Computed values

FeLiP [P4/nmm, #129], Co_Fe center, sublattice concentration 1/8 by r2SCAN+rVV10 (remark: doubtful: it includes the strain energy of another functional's geometry) → substitution energy -0.66 eV
AlRu2Ta [P4/mmm, #123], Nb_Ta center, sublattice concentration 1/8 by DFT-PBE → substitution energy 0.33 eV
GaScN2 [R-3m, #166], Zn_Ga center, +1% biaxial strain in the (0001) plane (cubic {111}), 1 in 7 substituted by WC (remark: doubtful: it includes the strain energy of another functional's geometry) → substitution energy 1.24 eV
WNbS2Se2 [P3m1, #156], Sb_Nb center, sublattice concentration 1/4 by PBE+D3(BJ) → substitution energy 4.24 eV
fluorite-type PtGa2 [Fm-3m], Pb substituting for Pt, 1 in 8 by r2SCAN+rVV10 (remark: doubtful: it includes the strain energy of another functional's geometry) → substitution energy 2.47 eV
PtNi3Si4 [Pm, #6], Ag_Ni center (site 2 of 3), sublattice concentration 1/12 by r2SCAN+rVV10 → substitution energy 2.68 eV
Sc2InN3 [P-3m1], C substituting for N (next to 3 In and 3 Sc), 1 in 12 by revPBE (remark: doubtful: it includes the strain energy of another functional's geometry) → substitution energy 2.91 eV
tetragonal WSi2, Nb_W center, +2% (001) epitaxial strain, dopant fraction 1/9 by PET-MAD-S 1.6 (machine-learned potential) → substitution energy -0.55 eV
SiGe [Cm, #8], Sb_Ge center (next to 1 Ge and 3 Si), -1% biaxial strain in the (10-10) plane (cubic {211}), 1 in 27 substituted by DFT-PBEsol → substitution energy 0.91 eV
TaWTiC3 [I4mm, #107], Zr_Ta center, sublattice concentration 1/5 by PET-OMAD-S (machine-learned potential) → substitution energy -0.50 eV
BiInIr [F-43m, #216], Sb_Bi center, sublattice concentration 1/8 by DFT (LDA) → substitution energy -0.49 eV
Bi2MnSe2Te2 [P1, #1], As_Se center (next to 3 Bi), sublattice concentration 1/8 by PBE+D3(BJ) → substitution energy 0.96 eV
AlRu [P4/mmm, #123], Au_Ru center, +3% (001) epitaxial strain, dopant fraction 1/16 by DFT (LDA) (remark: doubtful: it includes the strain energy of another functional's geometry) → substitution energy -0.48 eV
AlGa2ScN4 [P-42m, #111], Si_Al center, sublattice concentration 1/4 by DFT-PBEsol → substitution energy 1.47 eV
Ge2TeSe [R3m], I substituting for Te (site 2 of 2), 1 in 8 by revPBE → substitution energy 0.78 eV
Ta2NbN3 [R32], Hf substituting for Ta, 1 in 8 by PET-OMAD-S (machine-learned potential) → substitution energy -0.62 eV
AuBe5-type Cu5Lu, Pd_Cu center (16-fold site), sublattice concentration 1/20 by MACE-MPA-0 (machine-learned potential) → substitution energy -1.10 eV
cubic Cu3N, As_N center, sublattice concentration 1/8 by DFT-PBEsol (remark: doubtful) → substitution energy 1.05 eV
Al2GaScN4 [Pm, #6], C_N center (next to 3 Al and 1 Sc), 1-in-16 substitution, +3% biaxial epitaxial strain on (010), i.e. {11-20} referred to the hexagonal parent cell by DFT-PBEsol → substitution energy 4.16 eV
Sc4Y3N7 [R3m, #160], Zr_Y center (site 3 of 3), sublattice concentration 1/9 by r2SCAN+D3(BJ) → substitution energy -0.74 eV
simple cubic Ge, Bi_Ge center, sublattice concentration 1/32 by SevenNet-l3i5 (machine-learned potential) → substitution energy 0.48 eV
Pt5La [P6/mmm, #191], Sr_La center, sublattice concentration 1/6 by DFT-r2SCAN (remark: doubtful: it includes the strain energy of another functional's geometry) → substitution energy 1.42 eV
GeSi4C [P3m1, #156], Sb_Ge center, sublattice concentration 1/4 by optB88-vdW (remark: doubtful: it includes the strain energy of another functional's geometry) → substitution energy 0.68 eV
Mn3Zn2O8 [P6_3mc, #186], Al_Zn center (6-fold site), sublattice concentration 1/4 by DFT-PBE (remark: doubtful: it includes the strain energy of another functional's geometry) → substitution energy -3.70 eV
SrLi2GeS4 [I-42m, #121], Al_Ge center, +0.8% (001) epitaxial strain, dopant fraction 1/4 by DFT (LDA) → substitution energy -0.32 eV
Zn4RbAs3 [P4/mmm, #123], Te_As center (8-fold site), sublattice concentration 1/12 by DFT-r2SCAN (remark: doubtful) → substitution energy 0.63 eV
Sn3SiGe2C6 [Cm], B substituting for Ge, 1 in 6 by DFT-PBE → substitution energy 1.86 eV
GaScO3 [R-3, #148], Zn_Sc center, sublattice concentration 1/8 by MACE-MPA-0 (machine-learned potential) → substitution energy 6.03 eV
WGeSi [I4mm, #107], Zn_Ge center, sublattice concentration 1/9 by rev-vdW-DF2 (remark: doubtful: it includes the strain energy of another functional's geometry) → substitution energy -0.02 eV
ReRbO4 [C2/c, #15], Tc_Re center, sublattice concentration 1/4 by DFT-PBEsol (remark: doubtful) → substitution energy 0.28 eV
GaP [P3m1, #156], Ge_Ga center, sublattice concentration 1/18 by DFT (LDA) (remark: doubtful: it includes the strain energy of another functional's geometry) → substitution energy 1.37 eV
InAl [P4/mmm, #123], Pb_In center, sublattice concentration 1/16 by r2SCAN+rVV10 (remark: doubtful) → substitution energy 0.32 eV